Computed values

Calculations on the complex formed by a hydrogen interstitial and substitutional silicon on the zirconium site (H_i–Si_Zr) in m-ZrO2 (charge 0, spin 1/2, about C1 symmetry, nucleus: Zr with 7 O at 2.04 to 2.27 Å, 3.37 Å from the atom with the most spin) with PBEsol on HSE06 geometries (remark: this charge is never the stable one; the isotropic part lacks core polarization) yield an axial ⁹¹Zr hyperfine coupling b (A∥ = a + 2b) of -1.22 MHz.